DFT results

We ran r2SCAN+rVV10, harmonic on K2PtTe2 in Cmc2_1 and found that its softest cell-doubling zone-boundary phonon in r2SCAN (imaginary frequencies given as negative) is 9 cm⁻¹, its r2SCAN maximum zone-center phonon frequency without the nonanalytic correction is 183 cm⁻¹, its lowest Γ-point optical phonon frequency (r2SCAN, negative if imaginary) is 13 cm⁻¹, its r²SCAN mean phonon frequency is 108 cm⁻¹, its zero-point energy (r2SCAN) is 20.0 meV atom⁻¹ and its high-to-low edge ratio of the lowest-lying vibrational band gap at the r2SCAN level (1 if no gap opens) is 1.
When Zn2Te3O8 in C2/c is calculated with r2SCAN+rVV10, harmonic, the softest cell-doubling zone-boundary phonon in r2SCAN (imaginary frequencies given as negative) is 25 cm⁻¹, the r2SCAN maximum zone-center phonon frequency without the nonanalytic correction is 755 cm⁻¹, the lowest Γ-point optical phonon frequency (r2SCAN, negative if imaginary) is 50 cm⁻¹, the r²SCAN mean phonon frequency is 333 cm⁻¹, the zero-point energy (r2SCAN) is 61.9 meV atom⁻¹ and the high-to-low edge ratio of the lowest-lying vibrational band gap at the r2SCAN level (1 if no gap opens) is 1.03.